Simulation summary

DFT-r2SCAN predicts that the Zn atom at the Cu/Ta₂N coincidence interface with Cu(111) parallel to Ta-terminated trigonal Ta₂N(0001) (most stable site, one solute atom per 0.72 nm², matched at 13:9 surface cells, rotated by 13.9°, Ta2N strained by -1.2% and -1.2%) (remark: an idealized interface, with no sites tried inside the Ta2N) has a solute-to-nearest-Cu distance for the Zn solute of 2.55 angstrom, an atoms-in-molecules (AIM) charge of the Zn solute atom of 0.24 e and a V_Voronoi of the Zn solute of 12.0 Å³.